Compound	Symmetry	Case	Functional	Result
monoclinic Cu6Sn5	-	(001) in-plane biaxial strain of +2%	PET-MAD-S 1.6 (machine-learned potential)	strain energy per atom 5.746 meV/atom; mean in-plane stress (negative in compression) 2.510 GPa
La4ZnAs4O	P-43m, No. 215	(001) in-plane biaxial strain of -3%	SevenNet-l3i5+D3(BJ) (machine-learned potential)	strain energy per atom 17.69 meV/atom; mean in-plane stress (negative in compression) -4.019 GPa
GaAl2As3	P3m1, No. 156	+1.6% uniaxial deformation along [1-100], cell otherwise fixed	PET-OMAD-S+D3(BJ) (machine-learned potential)	strain energy per atom 2.184 meV/atom; σ (uniaxial, tension positive) 1.974 GPa
rubidium bromide (RbBr)	Pm-3m, No. 221	under biaxial strain of +2% in the (001) plane, other dimensions fixed	PBEsol+D3(BJ)	strain energy per atom 3.722 meV/atom; mean in-plane stress (negative in compression) 0.954 GPa
InGa2N2Sb	Imm2	+1% biaxial strain in the (001) plane	MACE-MPA-0 (machine-learned potential)	strain energy per atom 1.078 meV/atom; mean in-plane stress (negative in compression) 0.947 GPa
InAl5	C2/m, No. 12	+3% [001] uniaxial strain	SevenNet-l3i5 (machine-learned potential)	strain energy per atom 1.553 meV/atom; σ (uniaxial, tension positive) 0.736 GPa
C	-	sheet, +1.5% uniaxial strain in its plane, at right angles to a shortest lattice vector	AIREBO (force field)	strain energy per atom 5.466 meV/atom; uniaxial membrane stress (negative in compression) 4.753 N/m
disilicon dinitride oxide (Si2N2O)	Cmc2_1, No. 36	+0.5% [001] uniaxial strain	PET-OMAD-S+D3(BJ) (machine-learned potential)	strain energy per atom 0.257 meV/atom; σ (uniaxial, tension positive) 1.398 GPa